crystal & system & theory & remark & emission angle θ with respect to the surface normal as the HfCl$_2$O comes clear [°] & parallel kinetic energy E$_∥$ of HfCl$_2$O on clearing the surface [eV] & internal kinetic energy E$_{kin}$,int of HfCl$_2$O on clearing the surface [eV] & substrate kinetic energy as HfCl$_2$O escapes from the surface [eV] & max. displacement in the slab as the HfCl$_2$O group gets clear [Å] \\
\hline
chlorinated m-HfO$_2$(-111) with 2.3 on-top Cl and 6.9 bridge-site Cl per nm² & recoil ejection of HfCl from the surface, HfCl (bridging ligands included) given a 22.87 eV kick normal to and out of the surface, 4 Hf-O, 2 Hf-Cl and 2 Cl-Hf bonds to the surface, Hf lying 2.16 Å below the top atom, 1.31 nm² lateral cell, 0 K, one MD run & r2SCAN molecular dynamics & may be off, as the trajectory didn't conserve energy well & 41 & 1.27 & 1.85 & 5.29 & 2.17 \\